{"compound": "substitutional niobium on an tantalum site in a-Cu50Ta50", "system": "mean over sites", "method": "r²SCAN", "remark": "this method missed its lab check; a learned potential made the glass; only 2 sites gave a value; sites were chosen for an easy hop of the host's atom", "vacancy-hop activation energy relative to Ta self-diffusion (migration barrier difference minus binding energy) [eV]": -0.10}